{"formula": "surface dissociation step TiF4* + * → TiF3* + F* on N/Ti-terminated TiN(100)", "xc": "harmonic transition-state theory on rev-vdW-DF2", "remark": "this method missed its lab check on barriers", "log10 of the forward rate constant in s⁻¹ (200 °C)": -7.6, "log10 of the forward rate constant in s⁻¹ (300 °C)": -3.9, "log10 of the forward rate constant in s⁻¹ (400 °C)": -1.3, "log10 of the backward rate constant in s⁻¹ (300 °C, per site at unit coverages)": 5.8, "log10 of the reaction probability per collision from the gas (300 °C)": 0.0}
{"formula": "the aqueous cleavage of the Si-N bond of Si(NHSiH3)2F-NHSiH3 (a cluster model of silicon nitride) by water (helped by F⁻)", "case": "3 further explicit waters, etchant at 1 mol/L, associative path", "xc": "B3LYP-D4/C-PCM", "remark": "this method missed its lab check; ωB97M-V's Si-N barriers are far below those from measured etch rates", "Gibbs energy rise at 25 °C (between the two points that set ωB97M-V's barrier) [kJ/mol]": 66.6}
{"formula": "gas-phase reaction AlI3 → AlI2 + I", "xc": "rev-vdW-DF2//PBE0-D3(BJ)", "remark": "not checked against measurements", "reaction enthalpy at 298 K [kJ/mol]": 299.4}
{"formula": "MoO(NH2)Cl3 adsorbed on the Mo/N-terminated (001) surface of β-Mo2N", "xc": "optB88-vdW//rev-vdW-DF2", "remark": "the same calculation in rev-vdW-DF2 missed its lab check", "formation energy (against Mo(s), HCl(g), NH3(g), H2O(g) and H2(g)) [eV]": -7.29}
{"formula": "reaction 3 Al(CH3)3(g) + 1/2 [ScCl3]2(g) → Al3Sc(s) + 3 C2H6(g) + 3 CH3Cl(g)", "xc": "r²SCAN+rVV10//rev-vdW-DF2", "remark": "this method missed its lab check, putting depositions too far uphill", "electronic reaction energy [eV]": 2.32, "reaction free energy with each gas at 1 bar (200 °C) [eV]": 2.17, "reaction free energy with each gas at 1 bar (300 °C) [eV]": 2.08, "reaction free energy with each gas at 1 bar (400 °C) [eV]": 2.02}
{"formula": "amorphous phase of In-Ga-Zn-O with 2:1:1 cation stoichiometry", "case": "O atom (neighbours Ga at 1.87 Å (which has 4 O), Zn at 1.96 Å (4 O), In at 2.20 Å (5 O); H at 2.24 Å; 2.24 Å from the defect) at an O vacancy holding two H (charge +1; as two H on metals; the missing O was bonded to 1 In, 1 Ga and 1 Zn; nearest metals Zn at 1.7 Å, Ga at 2.0 Å, In at 2.3 Å, Ga at 2.8 Å and Zn at 3.6 Å)", "xc": "LAK on r²SCAN geometries", "remark": "a learned potential made the glass; the structure isn't a minimum in HSE06; this form is never the stable one in HSE06", "isotropic ¹⁷O hyperfine coupling [MHz]": -29.0, "principal ¹⁷O hyperfine value (smallest in size) [MHz]": -11.5, "principal ¹⁷O hyperfine value (middle in size) [MHz]": -11.7, "principal ¹⁷O hyperfine value (largest in size) [MHz]": -63.9}
{"formula": "gaseous N2O", "case": "name: nitrous oxide", "xc": "ωB97M-V//ωB97X-D3(BJ)", "vertical ionization energy [eV]": 12.79, "adiabatic ionization energy [eV]": 12.72}
{"formula": "BPSG with an atomic ratio B:P:Si = 3:2:14 (modeled as Si28B6P4O75)", "case": "reaction Si-O + H2O → Si-OH + H-O of one molecule with one Si-O bond, at one 1.64 Å bond picked as typical, with the attacked Si bonded to 4 O, and the leaving O to 2 Si at an angle of 128° to the bond", "xc": "r²SCAN+rVV10", "remark": "the glass is a bond-switching model", "zero-point correction to the energy of the molecule beside the bond before it reacts (relative to the free gas and the empty glass) [eV]": 0.08, "zero-point correction to the reaction energy (from the free gas and the empty glass) [eV]": 0.09}
{"formula": "electron-induced dipolar dissociation of gaseous C5F10O into F⁻ and (CF3)2CFC(O)CF2⁺", "case": "parent molecule: perfluoro(3-methyl-2-butanone)", "xc": "B2GP-PLYP-D3(BJ)//ωB97X-D3(BJ)", "remark": "not checked against measurements", "thermochemical threshold energy at 0 K [eV]": 10.68}
{"formula": "a-Si3N4 with 4.3 NH2/nm² and 4.3 NH/nm²", "case": "reaction N-H* + MoOF4 → N-MoOF3* + HF, 1.16 nm² cell", "xc": "optB88-vdW//r²SCAN+rVV10", "remark": "not checked against measurements; its edge-sharing tetrahedra may be unusually reactive; one patch of a glass that a learned potential made; the slab has a lower form", "reaction energy (from the separated reactants to the adsorbed products) [eV]": -1.00, "reaction energy (from the separated reactants to the separated products) [eV]": -0.43, "reaction energy (from the separated reactants to the separated products, with the surface annealed) [eV]": -0.59, "desorption energy of the gaseous product [eV]": 0.57}
{"formula": "the gas-phase dissociation WSCl3⁻ → WSCl2⁻ + Cl", "xc": "ωB97M-V//ωB97X-D3(BJ)", "remark": "not checked against measurements; a ground state's spin is unsure", "dissociation energy at 0 K [eV]": 4.29}
{"formula": "vacuum-separated Hf0.5Zr0.5O2 (110) slab containing 4 cation planes and constructed from the tetragonal structure (space group P42/nmc)", "case": "indexed on a 3.6 × 3.6 × 5.2 Å cell, Hf and Zr in alternate planes, in-plane lattice relaxed, with areas as cut, bare, held to its symmetry", "xc": "r²SCAN+rVV10", "remark": "not checked against measurements", "energy of the crystal that it was cut from relative to the bulk monoclinic (P21/c) phase [meV per cation]": 94.9}